## stack of two RhTe2 monolayers
r²SCAN+rVV10 results
remark: this method failed a lab check: work of separation
W_sep: 0.82 J m⁻²